PBEsol run on Si(110), with one H on each top Si atom, band of the Si-H stretch of SiH bonded to three Si (one mode per cell) at the reacting site before the step Si-H* + HfCl4 → Si-HfCl3* + HCl, 1.3 nm² cell (remark: not checked against measurements) finished: infrared intensity per cell for polarization perpendicular to the surface = 7.8 km/mol